Simulation summary

We ran hybrid DFT (HSE06) on monoclinic Rb2In2SeS3 (Pm) and found that its electron effective mass is 0.20 m_e.

We ran optPBE-vdW on trigonal CsCaSbCl6 (P312) and found that its electron effective mass is 1.24 m_e.

We ran OFR2 on Mg2AgInSe4 (Cm) and found that its electron effective mass is 0.12 m_e.

When orthorhombic Cs4Pb2Cl4I3Br (Amm2) is calculated with optB88-vdW, the electron effective mass is 0.32 m_e.

When rhombohedral MgLa2HfO6 (R-3) is calculated with vdW-DF-C09, the electron effective mass is 2.28 m_e.

We ran r2SCAN+rVV10 on monoclinic Ge2Bi3SbSe8 (Pm) and found that its electron effective mass is 0.70 m_e.

We ran DFT-LDA on rhombohedral Li3VS3Se (R3m) and found that its electron effective mass is 1.86 m_e.

We ran r2SCAN+rVV10 on monoclinic RbMgMnCl6 (C2) (remark: doubtful) and found that its electron effective mass is 4.75 m_e.

When a sheet of PtTeSe4 (P-1) (2 layers) is calculated with TM (remark: doubtful), the electron effective mass is 0.46 m_e.

We ran HISS+SOC on orthorhombic KBa2BiO5 (Immm) and found that its electron effective mass is 0.70 m_e.

When BeTlBr3 (C2/m) is calculated with r2SCAN+rVV10, the electron effective mass is 0.49 m_e.

When orthorhombic CaPdO3 (Cmcm) is calculated with DFT (PBEsol), the electron effective mass is 0.96 m_e.

When rhombohedral In6PAs5 (R3) is calculated with DFT (r2SCAN) (remark: doubtful: the gap is so narrow that the bands may be inverted), the electron effective mass is 0.02 m_e.

When orthorhombic Cs2AgAuBr5Cl (Fmm2) is calculated with DFT (r2SCAN), the electron effective mass is 0.34 m_e.

When rhombohedral NaCrSe2 (R3m) is calculated with r2SCAN+rVV10, the electron effective mass is 0.41 m_e.

We ran hybrid DFT (HSE06) on rhombohedral ordered K2.5Li0.5As (R-3m) and found that its electron effective mass is 0.17 m_e.